DFT results

| crystal | case | theory | remark | result |
|---|---|---|---|---|
| amorphous InGaZnO4 cooled from the melt at 270 K/ps | In atom (bonded to 5 O at 2.07 to 2.30 Å), defect-free, quenched sample 5 | LAK on r2SCAN geometries | such values missed their lab check, which had only other elements; a learned potential made the glass | quadrupole coupling C_Q of ¹¹⁵In 181 MHz |
| COS adsorbed on α-cristobalite SiO2(101) with 4.9 single silanols per nm² | coverage 0.61 per nm², intact | r2SCAN+rVV10 | - | net Bader charge on the adsorbate 0.01 e; vacuum level shift on adsorption -0.10 eV |